First-principles data

- single-layer MoSe2/Ru (10-10) interface: r2SCAN+rVV10 unrelaxed interfacial cleavage energy 1.52 J/m2, interlayer spacing at the contact 2.26 Å, contact work function 4.83 eV, vacuum level with the sheet relative to that without it -0.243 eV